DFT results

Formula	Symmetry	Functional	Binding energy E_b between chains [meV/Å]	Energy of the isolated chain relative to the most stable bulk phase [meV/Å]
SbI3F6	C2	optB86b-vdW	92	157